First-principles data

Compound	Space group	Functional	Remark	Electron effective mass [electron masses]
Sc6InAlN8	R3m	DFT-r2SCAN	-	0.43
Pb4HgSTe4	R3m	DFT-PBEsol	-	0.46
tetragonal Al2 S1 Se2	I4_1md	DFT-PBEsol	-	0.38
triclinic Ga1 P1 S1 Se3	P1	DFT (LDA)	-	0.59
trigonal Ag1 Ir1 S2	P-3m1	HISS	-	0.31
monoclinic Hg4 Mg2 Se5 Te1	Cm	DFT-r2SCAN	-	0.06
orthorhombic Be1 Hg2 S3	Imm2	DFT-PBEsol	-	0.10
Fr2AgInCl6	Fm-3m	HLE16	-	0.40
trigonal Ca1 Li2 Se2	P-3m1	DFT-PBEsol	-	0.60
trigonal Al1 B1 Ga1 P3	P3m1	DFT-r2SCAN	-	0.37
rhombohedral Ba3 Lu4 O9	R32	r2SCAN+D3(BJ)	-	0.59
monoclinic Ag1 Au1 Ca2 O4	C2/m	DFT-r2SCAN	doubtful	1.03